DFT results

## trigonal Mg<sub>3</sub>Zn<sub>2</sub>CdTe<sub>6</sub> (P31m)
r2SCAN results
a: 7.774 angstrom
c lattice constant: 7.376 angstrom
ρ<sub>calc</sub>: 4.652 g/cm3
mean nearest-neighbor separation: 2.714 angstrom
separation of the closest pair of atoms: 2.658 angstrom

## TaNbAsP (Imm2), Ge substituting for As, 1 in 9
r2SCAN results
a: 3.367 angstrom
b-axis length: 3.418 angstrom
c lattice constant: 11.57 angstrom
mean distance between the dopant and its 6 nearest neighbours: 2.615 angstrom
volume change per atom: 0.074 %